SCAN run on cubic Mg4O8SiTi (F-43m) finished: hole effective mass (harmonic mean over directions) = 2.195 m0
DFT-PBEsol run on trigonal Br6CaLaNa (P312) finished: hole effective mass (harmonic mean over directions) = 1.076 m0
RPBE run on rhombohedral Hf2O10Zr3 (R-3m), biaxially strained by +3% in the (0001) plane finished: hole effective mass (harmonic mean over directions) = 0.722 m0
DFT-PBE run on monoclinic LaNbO8TaY (P2), biaxially strained by +1.5% in the (001) plane, cell otherwise fixed finished: hole effective mass (harmonic mean over directions) = 1.896 m0, E_strain = 5.228 meV atom⁻¹, mean in-plane stress (negative in compression) = 4.031 GPa
DFT-r2SCAN run on CrMoO6, isolated sheet, biaxial in-plane strain ε = +1% finished: hole effective mass (harmonic mean over directions) = 1.302 m0
r2SCAN+rVV10 run on 2H-MoTe2 (P63/mmc), +1.2% uniaxial strain along [1-100] finished: hole effective mass (harmonic mean over directions) = 1.296 m0, E_strain = 1.335 meV atom⁻¹, σ (uniaxial, tension positive) = 1.377 GPa
PW91 run on KLiTaNbO6 (R3) (remark: doubtful) finished: hole effective mass (harmonic mean over directions) = 2.115 m0
AM05 run on trigonal LaO3Sc (P-3m1), lattice parameters set to LaYO3 values finished: hole effective mass (harmonic mean over directions) = 3.511 m0
DFT-PBEsol run on rhombohedral MgO2Zn (R3m), biaxially strained by +2.4% in the (0001) plane, cell otherwise fixed (remark: doubtful) finished: hole effective mass (harmonic mean over directions) = 0.658 m0
DFT-PBEsol run on Al3PAs2 (P3m1), +1.5% biaxial strain in the (11-20) plane finished: hole effective mass (harmonic mean over directions) = 0.269 m0
GLLB-SC run on CaCl2-type CaBr2 (Pnnm), -0.5% uniaxial strain along [010] finished: hole effective mass (harmonic mean over directions) = 1.032 m0
mBJ run on Ge3Si3N8 (R3) (remark: doubtful) finished: hole effective mass (harmonic mean over directions) = 1.753 m0
DFT-PBEsol run on monoclinic AlInN3Sc (Cm) (remark: doubtful) finished: hole effective mass (harmonic mean over directions) = 1.234 m0
DFT-PBE run on tetragonal O2Zr (I4_1/amd), lattice parameters set to TiO2 values finished: hole effective mass (harmonic mean over directions) = 0.965 m0
DFT (LDA) run on rhombohedral GeMg2O6Ti (R3), biaxially strained by -1% in the (0001) plane (remark: doubtful: the differences between the cells may be largely numerical noise or rounding) finished: hole effective mass (harmonic mean over directions) = 1.408 m0
WC run on Zn2SSe (P-4m2), +1.5% biaxial strain in the (110) plane finished: hole effective mass (harmonic mean over directions) = 0.264 m0
mBJ run on trigonal LaLuO3 (P3m1) finished: hole effective mass (harmonic mean over directions) = 1.647 m0
PBE+D3(BJ) run on tetragonal Ca2F8SnSr (P4mm) finished: hole effective mass (harmonic mean over directions) = 1.702 m0
LDA (VWN) run on hexagonal AlN (P6_3/mmc) finished: hole effective mass (harmonic mean over directions) = 1.908 m0
DFT-PBEsol run on monoclinic GaIn2N4Sc (Cm), P = 2.5 GPa (remark: doubtful) finished: hole effective mass (harmonic mean over directions) = 1.217 m0
DFT-PBEsol run on monoclinic Mg6O7Zn (C2/m) (remark: doubtful) finished: hole effective mass (harmonic mean over directions) = 1.326 m0
DFT-PBEsol run on monoclinic Cu2Na2O6Te (C2/m), under uniaxial strain of +1.5% in the [001] direction (remark: doubtful) finished: hole effective mass (harmonic mean over directions) = 5.101 m0
DFT-r2SCAN run on cubic O4SiTi (F-43m) (remark: doubtful) finished: hole effective mass (harmonic mean over directions) = 1.642 m0
vdW-DF2 run on triclinic AsO5V (P-1), biaxially strained by +2% in the (001) plane (remark: doubtful) finished: hole effective mass (harmonic mean over directions) = 7.569 m0
DFT (LDA) run on CuAlCl4 (P2/m), +1.2% uniaxial strain along [100] (remark: doubtful) finished: hole effective mass (harmonic mean over directions) = 4.430 m0
DFT-PBEsol run on MgCdZn2O4 (Cm) finished: hole effective mass (harmonic mean over directions) = 0.501 m0
MS2 run on RbSnBr2I (P4/mmm) finished: hole effective mass (harmonic mean over directions) = 0.049 m0
DFT-PBEsol run on monoclinic GeIn2O7Si (Cm), biaxially strained by +2.4% in the (001) plane (remark: doubtful) finished: hole effective mass (harmonic mean over directions) = 1.495 m0
WC run on monoclinic Al3GaO6 (Cm) finished: hole effective mass (harmonic mean over directions) = 4.044 m0
DFT-r2SCAN run on tetragonal AgORb (I4/mmm) (remark: doubtful) finished: hole effective mass (harmonic mean over directions) = 4.135 m0
WC run on monoclinic GeO7SiY2 (Cm), under uniaxial strain of +2% in the [001] direction (remark: doubtful) finished: hole effective mass (harmonic mean over directions) = 3.403 m0
mBJ run on trigonal Al2LaO6Y (P-3m1) finished: hole effective mass (harmonic mean over directions) = 2.391 m0